Computed values

trigonal RbVBr3 (P-3c1) by r2SCAN+U+rVV10 shifted to the HSE06 gap → long-wavelength refractive index 1.83, ε_inf 3.34, real refractive index (589 nm) 1.86, optical anisotropy Δn in the long-wavelength limit 0.042, optical birefringence at 589 nm 0.049, Abbe coefficient 33
C8H12N2O3 (P21) by r2SCAN+rVV10 shifted to the HSE06 gap → long-wavelength refractive index 1.63, ε_inf 2.67, real refractive index (589 nm) 1.65, optical anisotropy Δn in the long-wavelength limit 0.139, optical birefringence at 589 nm 0.150, Abbe coefficient 54
hexagonal K2GeSi3O9 (P6_3/m) by r2SCAN shifted to the HSE06 gap → long-wavelength refractive index 1.61, ε_inf 2.59, real refractive index (589 nm) 1.62, optical anisotropy Δn in the long-wavelength limit 0.012, optical birefringence at 589 nm 0.012, Abbe coefficient 79
triclinic C13H15NO3 (P-1) by r2SCAN+rVV10 shifted to the HSE06 gap → long-wavelength refractive index 1.75, ε_inf 3.07, real refractive index (589 nm) 1.80, optical anisotropy Δn in the long-wavelength limit 0.373, optical birefringence at 589 nm 0.444, Abbe coefficient 20